compound, system, theory, remark, result
neutral F atom interacting with a neutral W atom in vacuum, "lowest electronic state found, head-on collision, by centre-of-mass energy", scalar-relativistic Hartree-Fock, not checked against measurements, apsis of the collision at 300 eV 0.696 Å; apsis of the collision at 1000 eV 0.4952 Å; apsis of the collision at 3000 eV 0.3382 Å
neutral Fe atom interacting with a neutral Re atom in vacuum, "lowest electronic state found, head-on collision, by centre-of-mass energy", scalar-relativistic r2SCAN, not checked against measurements, apsis of the collision at 300 eV 0.844 Å; apsis of the collision at 1000 eV 0.640 Å; apsis of the collision at 3000 eV 0.4648 Å
neutral H atom interacting with a neutral Ru atom in vacuum, "lowest electronic state found, head-on collision, by centre-of-mass energy", scalar-relativistic Hartree-Fock, not checked against measurements, apsis of the collision at 1000 eV 0.1888 Å; apsis of the collision at 3000 eV 0.101 Å
neutral Ar atom interacting with a neutral Se atom in vacuum, "lowest electronic state found, head-on collision, by centre-of-mass energy", scalar-relativistic Hartree-Fock, not checked against measurements, apsis of the collision at 1000 eV 0.528 Å; apsis of the collision at 3000 eV 0.3538 Å